Calculated properties

* N2 V1 W1 (space group Imm2, orthorhombic), (100)-oriented surface, slab thickness = 8.4 Å: PBEsol surface formation energy 2.92 J m⁻²
* stishovite (silicon(IV) oxide), (100)-oriented surface, slab thickness = 4.2 Å: PBE surface formation energy 0.93 J m⁻²; vs experiment: SiO2 (phase not stated): mean surface energy 0.287 J/m² (surface free energy in vacuo)